Computed values

* a free-standing (101) film of 6 cation layers cut from tetragonal (P42/nmc) ZrO2, indexed on a 3.6 × 3.6 × 5.2 Å cell, bare, doped with 1 Y for Zr and 1 interstitial H per 45 Å² cell, dopants in the middle layers: r²SCAN+rVV10 (remark: not checked against measurements; the doped film is only metastable) ECN_av(Y) 7.8, mean Y bond distance 2.348 Å, avg. Y partial charge (Bader) 2.26 e, shortest Y–H distance 2.95 Å, mean bond-vector change far from the dopant atoms 0.12 Å
* t-HfO2 (101) slab in vacuum (P42/nmc, 6 cation layers), indexed on a 3.6 × 3.6 × 5.2 Å cell, with 2 H2O taken up on each face, doped with 2 Y for Hf and 1 O vacancy per 45 Å² cell, dopants in the second cation layer at the face with the lower vacuum level before doping: r²SCAN+rVV10 (remark: not checked against measurements) ECN_av(Y) 7.55, mean Y bond distance 2.333 Å, avg. Y partial charge (Bader) 2.26 e, min. Y–Y pair distance 3.54 Å, shortest Y–V_O distance 3.61 Å, mean bond-vector change far from the dopant atoms 0.03 Å
* freestanding (10-10)-oriented film of wurtzite GaN (P63mc, 6 cation layers thick), 1 Y_Ga in a bare 2×1 cell of 33 Å², dopants in the first subsurface cation layer: r²SCAN+rVV10 (remark: not checked against measurements) ECN_av(Y) 3.9, mean Y bond distance 2.233 Å, avg. Y partial charge (Bader) 2.00 e, mean bond-vector change far from the dopant atoms 0.01 Å
* slab model of the monoclinic Hf0.5Zr0.5O2 (-111) surface (P21/c, free-standing, 6 cation layers), Hf and Zr in alternate planes, 2×1 cell, bare, doped with 2 Y for Hf and 1 O vacancy per 88 Å² cell, dopants in the second cation layer: r²SCAN+rVV10 (remark: not checked against measurements; includes a move of the O vacancy to the surface) ECN_av(Y) 6.75, mean Y bond distance 2.270 Å, avg. Y partial charge (Bader) 2.24 e, min. Y–Y pair distance 3.85 Å, shortest Y–V_O distance 4.82 Å, mean bond-vector change far from the dopant atoms 0.03 Å